First-principles data

We ran AM05+SOC on iron cobalt germanide (FeCo<sub>2</sub>Ge<sub>2</sub>) (space group Pmma) and found that its density of states N(E) averaged over approximately E<sub>F</sub> ± 0.4 eV is 0.905 states/eV per atom, its maximum site-projected spin moment is 2.177 μ_B and its largest absolute orbital contribution to an atom's magnetic moment is 0.049 μ_B.
When neutral v<sub>Ta</sub> (site 2 of 5) in hafnium tantalum carbide (HfTa<sub>7</sub>C<sub>8</sub>) (space group P2/m) (32-atom cell) is calculated with r2SCAN meta-GGA, the density of states N(E) averaged over approximately E<sub>F</sub> ± 0.4 eV is 0.258 states/eV per atom.
We ran HSE06 hybrid DFT on neutral v<sub>Sb</sub> (site 1 of 3) in ordered Ga<sub>0.25</sub>Al<sub>0.75</sub>As<sub>0.625</sub>Sb<sub>0.375</sub> (space group Cm) (48-atom cell) and found that its calculated max. energy gap near E<sub>F</sub> is 0.217 eV, its calculated gap between the highest occupied and lowest unoccupied levels is 0.000 eV and its maximum site-projected spin moment is 0.092 μ_B.
When neutral v<sub>Fe</sub> (next to 11 Fe and 3 Ge) in iron germanide (Fe<sub>5</sub>Ge) (space group P-3m1) (36-atom cell, Fe-rich) is calculated with PET-OMat-S (machine-learned potential), the defect formation enthalpy ΔH<sub>f</sub> is 0.9 eV.
When Ge<sub>Ni</sub> in barium nickel bismuth oxide (Ba<sub>2</sub>NiBiO<sub>6</sub>) (space group Fm-3m) (1 in 4) is calculated with OFR2, the density of states N(E) averaged over approximately E<sub>F</sub> ± 0.4 eV is 0.294 states/eV per atom.
We ran SOGGA11 on the Ta-W-Mo compound Ta<sub>3</sub>W<sub>3</sub>Mo<sub>2</sub> (space group Amm2) and found that its density of states N(E) averaged over approximately E<sub>F</sub> ± 0.4 eV is 0.567 states/eV per atom.
We ran HSE06 hybrid DFT on a neutral Cu interstitial in Ga6AlPAs6 (space group R3m) (42-atom cell) (remark: doubtful) and found that its M<sub>tot</sub> per cell is 0.500 μ_B and its maximum site-projected spin moment is 0.039 μ_B.
We ran HSE06 hybrid DFT on a B<sub>2</sub>NP(100) slab (space group P-4m2) (13.0 Å film) and found that its calculated E<sub>gap</sub> is 1.0 eV.